Compound  Symmetry  System  Method  Result
Nb$_2$PdSi$_2$  Immm  [100] axis strained uniaxially by -0.75%  GGA-PBEsol  density of states within about 0.2 eV of the Fermi level 0.338 states/eV per atom; energy relative to the unstrained cell 0.627 meV/atom; uniaxial stress, positive in tension -1.731 GPa
PtAl$_4$  R$\bar{3}$m  -  HSE  density of states within about 0.2 eV of the Fermi level 0.296 states/eV per atom
Zr$_2$PdSi$_2$  Immm  -  GGA-PBEsol  density of states within about 0.2 eV of the Fermi level 0.627 states/eV per atom; shear modulus (Hill average) 98.61 GPa; Young's modulus (Hill average) 246.7 GPa; Poisson's ratio (Hill average) 0.251; longitudinal speed of sound in a polycrystal 6.560 km/s; transverse speed of sound in a polycrystal 3.784 km/s
hcp barium metal  P6$_3$/mmc  starting from the Cmcm structure  LDA  density of states within about 0.2 eV of the Fermi level 1.432 states/eV per atom; energy relative to the bcc structure 7.49 meV/atom
Pt$_8$Sn  I4/mmm  -  HSE  density of states within about 0.2 eV of the Fermi level 0.757 states/eV per atom
TaGaAs  P4/nmm  -  HSE  density of states within about 0.2 eV of the Fermi level 0.312 states/eV per atom
TiTaAgC  R3m  -  LDA  density of states within about 0.2 eV of the Fermi level 0.569 states/eV per atom; mean Fermi velocity 1.885 10⁵ m/s
SrZn2SnSi  I4mm  on the lattice of SrZn2GaSi  LAK  density of states within about 0.2 eV of the Fermi level 0.204 states/eV per atom
PtTe  R$\bar{3}$m  [1$\bar{1}$00] axis strained uniaxially by +2.4%  r²SCAN+D3(BJ)  density of states within about 0.2 eV of the Fermi level 0.446 states/eV per atom; mean Fermi velocity 8.241 10⁵ m/s; energy relative to the unstrained cell 3.411 meV/atom; uniaxial stress, positive in tension 2.044 GPa
YNiB$_2$  Amm2  -  r²SCAN+rVV10+SOC  density of states within about 0.2 eV of the Fermi level 0.573 states/eV per atom; mean Fermi velocity 2.832 10⁵ m/s
ordered Hf$_{0.25}$Zr$_{0.75}$C  Cmmm  -  GGA-PBEsol  density of states within about 0.2 eV of the Fermi level 0.148 states/eV per atom
HfNbAg  P4/nmm  -  GGA-PBEsol  density of states within about 0.2 eV of the Fermi level 0.816 states/eV per atom; shear modulus (Hill average) 56.72 GPa; Young's modulus (Hill average) 150.6 GPa; elastic constant C11 209.3 GPa; elastic constant C12 109.0 GPa; elastic constant C13 117.9 GPa